Simulation summary

We ran DFT-r2SCAN on hexagonal LaInO3 (lanthanum indate) in P63/mmc and found that its lattice constant a is 3.837 Å and its lattice constant c is 12.32 Å.
When the (100) surface of YbNi2B2C in I4/mmm (6.9 Å film) is calculated with DFT-HSE06 (remark: doubtful: it includes the strain energy of another functional's geometry), the surface energy is 1.93 J/m2.
We ran SevenNet-0 (machine-learned potential) on a neutral W vacancy (site 3 of 3) in W3MoS2Te6 in Pmm2 (24-atom cell, from the pure elements) (remark: doubtful: it includes the strain energy of another functional's geometry) and found that its defect formation energy is 0.82 eV.
When the (010) face of orthorhombic Nb5Mo in Cmmm (t_film = 20.5 Å) is calculated with DFT-r2SCAN, the work function is 4.58 eV.
We ran AM05 on a neutral Sc interstitial (Sc_i) in tetragonal ScFeSi in P4/nmm (24-atom supercell, referenced to the pure elements) (remark: doubtful: it includes the strain energy of another functional's geometry) and found that its defect formation energy is 2.15 eV.
When the (10-10) face of hexagonal MoPd5 in P-62m (t_film = 12.4 Å) is calculated with DFT-r2SCAN, the surface energy is 1.85 J/m2.
We ran DFT-HSE06 on a neutral Ni vacancy (site 2 of 3) in TaRhNi2 in Amm2 (32-atom cell) and found that its density of states within about 0.4 eV of the Fermi level is 0.293 states/eV per atom.
When Fe substituting for W in WTi2VC4 in R-3m (1 in 4) is calculated with DFT-r2SCAN, the density of states within about 0.4 eV of the Fermi level is 0.343 states/eV per atom.
When Sr-site Ca (CaSr) in tetragonal SrMg6Al2 in P4/mmm (1/4 substitution) is calculated with DFT-r2SCAN, the substitution energy is 0.27 eV.
When Hf5TaC6 in C2/m is calculated with DFT-r2SCAN, the shortest distance between two atoms is 2.265 Å.
When monoclinic Pb3SSeTe in P21/m is calculated with DFT-PBEsol, the mean electron mass is 0.26 m_e.
When monoclinic Fr2N2Br in C2/m is calculated with optPBE-vdW, the density of states within about 0.2 eV of the Fermi level is 0.649 states/eV per atom.
We ran DFT (LDA) on Pb3ZnSTe3 in Amm2 and found that its calculated widest gap near the Fermi level is 0.643 eV and its calculated gap between filled and empty levels is 0.643 eV.
When monoclinic Fe4ZnGa in C2/m is calculated with DFT-r2SCAN, the density of states within about 0.2 eV of the Fermi level is 0.335 states/eV per atom, the spin polarisation near the Fermi level is -10.62 % and the largest spin moment on one atom is 2.591 μB.
When O-site N (NO) in orthorhombic MgHOF in Pnma (1/8 substitution) is calculated with DFT-HSE06, the substitution energy is 5.39 eV.
We ran r2SCAN+SOC on monoclinic Ta16Ru2C9 in C2/m (pair arrangement: intermediate) and found that its density of states within about 0.4 eV of the Fermi level is 0.359 states/eV per atom.